Calculated properties

Within B3LYP-D4/C-PCM with no outer waters, the [In(C₃H₄N₂)₂(OH)(H₂O)₃]2+ cation in aqueous media (octahedral, singlet, ligand bound by 2 ring N, protonated at ring N ×2; ligand, in any protonation state: imidazole) is found to have a distance from the most positive H to its bonded O atom of 0.972 Å, a ZPE of 610.8 kJ/mol and a coordination number of the In center of 6. Within HSE06-D3(BJ) on r²SCAN+rVV10 geometries, single O atom on free-standing 1H-WSe₂ (monolayer), two Se vacancies, one per face, at the shortest possible distance (remark: r2SCAN+rVV10 missed the one such barrier measured; bonds of the sheet break open; only between two bound sites, not for getting free; assumes that the spin changes freely; leaving the opening costs more; partly strain, at r2SCAN+rVV10's lattice constant) is found to have a permeation barrier across the sheet relative to the landing site of 1.48 eV. the reaction [WO₄]²⁻ + C₂H₅NO₂ ⇌ [WO₃(C₂H₃NO₂)]²⁻ + H₂O in aqueous solution (ligand, in any protonation state: acetohydroxamate) was studied in r²SCAN-D4/SMD//B3LYP-D4 with no outer waters (remark: not checked against measurements, and ωB97M-V/SMD's mean absolute error on binding constants is 9.3 log units), where its log K value for the reaction at 25 °C equals 2.3. the reaction Hf(CH3O)(MeCp)2(CH3)(NH)* → Hf(CH3O)(MeCp)2(NH)* + CH3* on Hf/N-terminated HfN(100) was studied in optB88-vdW//rev-vdW-DF2 (remark: this method puts whole depositions too far uphill), where its energy of reaction with all species adsorbed separately equals -0.97 eV. Within HSE06, an O vacancy near the interface of amorphous HfO2 on amorphous SiO2 (model 2) (1.2 Å into the amorphous SiO2 from interface 1, total charge 0, reaction: Si-Si + HF → Si-F + H-Si) (remark: one path at one site in one model; an end point may not be fully relaxed; may include a change elsewhere in the stack; the reactants have a lower arrangement; not checked against measurements) is found to have a ΔE‡ (forward) of 1.70 eV. Within HSE06 ΔSCF on r²SCAN+rVV10 geometries, a surface O atom (bonded to 2 Hf, and to Ti of the adsorbate; level with the adsorbate-free surface's top heavy atom) beside reacted TiI4 (split into I3Ti (on Hf and O) and I (on Hf)) on pristine (1̄11) facet of m-HfO₂ (surface concentration Γ = 0.76 nm⁻²) (remark: its lab check passed, but had no case like this; other products may be lower) is found to have an O 1s binding energy (referenced to the vacuum level of the adsorbate-free surface, calibrated to one measured line) of 535.75 eV and an E_B(O 1s) − E_B(substrate O 1s) of 0.26 eV. An O atom (bonded to 2 In and 2 Ga; 3.91 Å from the defect) at an O vacancy (charge +2; the missing O was bonded to 1 In and 2 Ga; nearest metals Ga at 2.1 Å, Ga at 2.3 Å, In at 2.4 Å, Ga at 3.1 Å and Ga at 3.2 Å) in a-In-Ga-O (cation ratio In:Ga = 1:5) was studied in LAK on r²SCAN geometries (remark: such values missed their lab check; a learned potential made the glass; includes a lasting rearrangement of the glass), where its ¹⁷O quadrupole coupling constant (C_Q) equals 2.38 MHz. Within rev-vdW-DF2, the GaN(101̄0)-supported Mo_4 cluster (bare support) (lowest-energy geometry found, no chemical reaction with the support) (remark: the same calculation in r2SCAN+rVV10 missed its lab check; the intact adatom is only metastable; rests on an intact structure that is metastable against reacting with the surface) is found to have a binding energy per atom relative to isolated adatoms (positive = bound) of 1.33 eV and a dissociation energy for loss of one atom as an isolated adatom of 1.93 eV. Zirconium-site manganese in monoclinic ZrO₂ (total magnetic moment 4 μB for q = +1 and 3 μB for q = 0) was studied in HSE06 (remark: the spin is unsure; the host also self-traps holes; such energies were too low in their lab check), where its vertical valence-band-to-defect transition energy, initial charge +1 equals 1.83 eV. Within rev-vdW-DF2, N-site Fe substitutional in a freestanding hexagonal BN sheet (remark: depends on the cell's size; not checked against measurements) is found to have a formation energy when neutral (from bcc Fe and N2 gas) of 8.33 eV. The band of the Si-O stretch of O bonded to Hf and Si (mixed with the Hf-O stretch of O bonded to Hf and Si; one mode per cell) at the reacting site after the step O-Hf(OMe)3* + H2S → O-Hf(OMe)2(SH)* + MeOH (earlier: Hf(OMe)4 monomer binds at O-H and loses OMe as MeOH) on SiO₂(101) (α-cristobalite, 4.9 single silanols/nm²) (simulation cell of 1.6 nm²) was studied in rev-vdW-DF2 (remark: such values missed their lab check in r2SCAN+rVV10; the product may have lower forms), where its ω_harm equals 1018 cm⁻¹. Tantalum-site manganese in ferroelectric LiTaO₃ in R3c was studied in HSE06 (remark: a less sure level; less sure for a partly filled d or f shell; the host's gap is unsure; this method missed its lab check), where its (-/2-) level relative to the valence band maximum equals 2.87 eV, its (-/2-) level's depth below the conduction band minimum equals 2.55 eV, its (2-/3-) level relative to the valence band maximum equals 3.53 eV and its (2-/3-) level's depth below the conduction band minimum equals 1.90 eV. Interstitial C in NiSi in Pnma (most stable site, C taken from diamond) was studied in RPBE on rescaled r²SCAN geometries (remark: not checked against measurements), where its heat of solution without zero-point correction equals 2.97 eV. Within PBEsol at r²SCAN's lattice, an oxygen self-interstitial in HfZrO₄ in Pc (polar orthorhombic phase, Hf and Zr in alternate (001) planes, charge -2, C1 symmetry, local vibrational mode: the only one) (remark: its lab check passed, but had no case like this; may lie within the host's longitudinal optical band) is found to have a harmonic vibrational wavenumber of 781 cm⁻¹. An O atom (neighbours Ga at 1.91 Å (which has 4 O), Ga at 1.93 Å (4 O), Ga at 2.00 Å (4 O); 2.1 Å from the defect) at an O vacancy (charge +2; the missing O was bonded to 3 Ga; nearest metals Ga at 1.9 Å, Ga at 2.8 Å, Ga at 2.9 Å, Ga at 3.1 Å and Ga at 3.6 Å) in a-Ga-Zn-O (cation ratio Ga:Zn = 5:1) was studied in HSE06 ΔSCF on r²SCAN geometries (remark: not checked against measurements; a learned potential made the glass; includes a lasting rearrangement of the glass; without the cell's charged background, about 0.2 eV higher per unit of positive charge), where its XPS chemical shift ΔE_b of the O 1s level relative to its mean in the defect-free film equals 0.98 eV. Si on Al's site next to a vacancy of N in wurtzite AlN in P63mc (charge 0, C3v symmetry, atom: the defect's Si, with 3 N as neighbours) was studied in r²SCAN, where its on-site IFC along the stiffest principal axis (rest of the lattice fixed) equals 20.1 eV/Å², its on-site IFC (intermediate axis, other atoms fixed) equals 17.3 eV/Å² and its self-force constant along the softest principal axis with the rest of the lattice frozen equals 16.9 eV/Å². Within rev-vdW-DF2 on r²SCAN+rVV10 geometries, the reaction Al-O + H2 → Al-H + H-O of one molecule with one Al-O bond in amorphous Zr2Al2O7 (at one 1.73 Å bond picked as typical, with the attacked Al bonded to 4 O, and the leaving O to 2 Al and 1 Zr at angles of 117° and 130° to the bond) (remark: not checked against measurements; a learned potential made the glass; other bonds change too; the search is unsure in glasses with a metal) is found to have a ΔE(free molecule + empty glass → pre-reaction complex) of 1.34 eV. Fe-doped wurtzite AlN with Fe on 8.33% of cation sites (zero stress, one Al₄₄Fe₄N₄₈ special quasirandom structure (SQS)) was studied in r²SCAN+rVV10, where its average Z*_Born(Al) for directions perpendicular to c equals 2.58 e, its average Born effective charge of Al along the c axis equals 2.72 e, its average Z*_Born(Fe) for directions perpendicular to c equals 2.13 e, its average Born effective charge of Fe along the c axis equals 2.42 e, its average Z*_Born(N) for directions perpendicular to c equals -2.54 e and its average Born effective charge of N along the c axis equals -2.70 e. F migration by the interstitial mechanism in Mo2C in Pbcn was studied in RPBE on rescaled r²SCAN geometries (remark: not checked against measurements), where its 3D migration energy barrier E_m without zero-point correction equals 1.81 eV and its E_m for 3D diffusion (incl. r2SCAN ZPE) equals 1.83 eV. Within r²SCAN, monoclinic (P21/c) ZrO2 with N on 1.56% of the anion sites and Cl on 1.56% of the anion sites (stress-free, Zr32O62NCl cell) (remark: not checked against measurements) is found to have a mean electronic dielectric constant of 4.95. A gallium-site vacancy paired with gallium-site magnesium in monoclinic Ga₂O₃ (Ga sites: CN = 4 to O, d_avg = 1.84 Å, and CN = 6 to O, d_avg = 2.00 Å, M = 2 μB (q = -2), 1 μB (q = -3), metastable at q = -3) was studied in r²SCAN (remark: the pair isn't bound at some charges; its two charges lie on unlike sites; such energies were too low in their lab check), where its vertical emission energy for radiative electron capture at charge state -2 equals 0.27 eV and its vertical photoionization energy for electron emission from charge state -3 equals 2.20 eV. BaF₂ in Fm3̄m (fluorite structure, uniaxial tension along [111], all other stress components relaxed) was studied in r²SCAN, where its strain energy at 1% tensile strain equals 0.4 meV per atom, its strain energy at 2.5% tensile strain equals 2.6 meV per atom, its strain energy at 5% tensile strain equals 10.0 meV per atom, its strain energy at 7.5% tensile strain equals 21.5 meV per atom, its strain energy at 10% tensile strain equals 36.1 meV per atom and its strain energy at 12.5% tensile strain equals 52.7 meV per atom. Within DD-r²SCAN, C on Al's site next to a vacancy of Al in alpha-Al2O3 in R-3c (in its lowest form at each charge) (remark: not checked against measurements) is found to have a (-/2-) level relative to the valence band maximum of 2.77 eV, a pressure coefficient of ε(-1/-2) − E_V of 4 meV/GPa and a pressure coefficient of the depth of the (-1/-2) charge transition level below the conduction band edge of 46 meV/GPa. Vacancy-assisted zinc migration in OsAl in Pm3̄m (Al-site species + V_Al pair, chemical-potential range cut off by elemental precipitation or spontaneous vacancies, stability against other compounds not imposed) was studied in optB86b-vdW on r²SCAN geometries (remark: the same calculation in r2SCAN missed its lab check; an upper bound; diffusion in real samples may be far faster), where its E_a for diffusion, equilibrium c_v, Os-rich equals 5.64 eV and its E_a for diffusion, equilibrium c_v, Al-rich equals 6.38 eV. a near-interface Si dangling bond (back bonds to two Si, one O) with S added, HfO₂/SiO₂ on Si(001) (depth 0.5 Å in the Si, lower (001) face against SiO₂, interface 4) was studied in HSE06 (remark: one site in one model; a lower structure may be missing; the passivant also bonds to other atoms; its rebonding leaves an atom further out short of a bond; this method missed its lab check), where its +1/0 trap level above the silicon valence band edge equals 0.28 eV. The reaction O-H* + TiCl4 → O-TiCl3* + HCl (first ligand exchange) on 4H-SiC(0001) with a monolayer of OH bonded atop the surface Si atoms, one per Si (simulation cell of area 0.98 nm²) was studied in rev-vdW-DF2//r²SCAN+rVV10 (remark: not checked against measurements; on the hexagonally stacked one of this polytype's two terraces), where its energy change on reactant adsorption (adsorbed minus separated) equals -0.37 eV, its E(separated products) − E(separated reactants) equals -0.11 eV, its ΔE_rxn (separated reactants → separated products, best site found) equals -0.34 eV, its pre-desorption reaction energy E_rxn (vs. separated reactants) equals -0.44 eV and its gaseous product desorption energy equals 0.33 eV. polar orthorhombic (Pca21) Hf0.5Zr0.5O2 with Sc on 3.12% of the cation sites and F on 1.56% of the anion sites (stress-free, one quasi-random Zr16Hf15ScO63F cell, uniform polarization reversal with the polar and spacer layers swapping roles) was studied in PBEsol (remark: not checked against measurements), where its energy difference between the reversed and initial states at fixed dopant positions equals 16.6 meV per formula unit and its spontaneous polarization P_s (half the switched charge along c) equals 53.3 μC/cm². CoCp(CO)2 adsorbed on a free monolayer of WS2 (coverage 0.72 × 10¹⁴ cm⁻², molecular state) was studied in r²SCAN+rVV10, where its minimum nonbonded Co(ads)···S(surf) distance equals 3.90 Å. A Zn atom (bonded to 4 O; 3.67 Å from the defect) at an O vacancy (charge +2; the missing O was bonded to 4 Zn; nearest metals Zn at 1.9 Å, Zn at 2.2 Å, Zn at 2.5 Å, Zn at 2.5 Å and Zn at 3.3 Å) in amorphous In-Zn oxide (In:Zn = 1:5) was studied in HSE06 on r²SCAN geometries (remark: such values missed their lab check; a learned potential made the glass; the sign means little, as η is near 1), where its ⁶⁷Zn C_Q equals 17.9 MHz. A Ga atom (neighbours O at 1.84, 1.84 and 1.86 Å; H at 1.67 Å; nearest metal Ga at 3.01 Å; 1.67 Å from the defect) at interstitial H (charge -1; as H on metal; nearest metals Ga at 1.7 Å, Zn at 1.7 Å, Ga at 2.5 Å, In at 3.5 Å and In at 3.6 Å) in a-InGaZnO (In:Ga:Zn = 2:3:1) was studied in r²SCAN ΔSCF (remark: not checked against measurements; a learned potential made the glass; usually not the lowest form at this charge; includes a lasting rearrangement of the glass; without the cell's charged background, about 0.2 eV higher per unit of positive charge), where its XPS chemical shift ΔE_b of the Ga 2p level relative to its mean in the defect-free film equals 0.06 eV. thermal ALD of ZrSi2 on Si-terminated ZrSi2(021) (axes c < a < b) from ZrCpCl3, then Si2Cl6, then H2 (doses: 10 Pa for 2 s then 100 Pa for 10 s then 100 Pa for 10 s, with 5 s purges) was studied in a mean-field microkinetic model on RPBE//rev-vdW-DF2 (worse than guessing on published processes) (remark: this model missed its lab check; the model has no sink for the precursor's carbon, so any that stays limits growth; no growth of ZrSi2; that may be false, as this functional puts deposition too far uphill), where its net Si GPC at 100 °C equals 0.00 atoms/nm², its net Zr GPC at 100 °C equals 0.00 atoms/nm², its net Si GPC at 200 °C equals 0.00 atoms/nm², its net Zr GPC at 200 °C equals 0.00 atoms/nm², its net Si GPC at 300 °C equals 0.00 atoms/nm² and its net Zr GPC at 300 °C equals 0.00 atoms/nm². An O atom (bonded to 3 In; 3.39 Å from the defect) at interstitial H (charge -1; as H on metal; nearest metals Ga at 1.6 Å, In at 2.3 Å, In at 3.0 Å, Ga at 3.4 Å and In at 3.5 Å) in amorphous In-Ga oxide (In:Ga = 3:1) was studied in LAK on r²SCAN geometries (remark: such values missed their lab check; a learned potential made the glass; usually not the lowest form at this charge; includes a lasting rearrangement of the glass), where its ¹⁷O quadrupole coupling constant (C_Q) equals 3.41 MHz.